First-principles data

According to DFT (r2SCAN), MgBe6C2N2 in R-3m has a computed band gap of 2.39 eV.

At the DFT (r2SCAN) level, Sc3RhB2 in Pmmm shows a volume of 14.6 Å³ per atom.